Task: estimate the LDA result for a 2D sheet of monoclinic WReS3Se (Cm) (N = 2 layers).
Answer: density of states within about 0.2 eV of the Fermi level 0.493 states/eV per atom